Computed values

Formula, Case, Functional, Transition-state interatomic distance of the H–N bond made in the reaction [Å], Transition-state interatomic distance of the Mn–S bond made in the reaction [Å], TS bond length of the S–H bond that is cleaved [Å], TS bond length of the shorter of the two Mn–N bonds that are cleaved [Å], "R(Mn-N) in the transition-state geometry, longer of the two bonds broken [Å]", Lower bound on the imaginary vibrational wavenumber of the transition state [cm-1]
low-cristobalite SiO2(101) with 4.9 single silanol groups per square nanometre, "reaction O-Mn(iPr-amd)* + H2S → O-Mn(SH)* + HiPr-amd (co-reactant's ligand exchange; following O-H* + Mn(iPr-amd)2 → O-Mn(iPr-amd)* + HiPr-amd; the grafted Mn is bonded to one O and one OH of the surface; iPr-amd = N,N'-diisopropylacetamidinato), cell cross-section 1.63 nm² parallel to the surface", r2SCAN+rVV10, 1.66, 2.62, 1.45, 2.09, 2.38, 137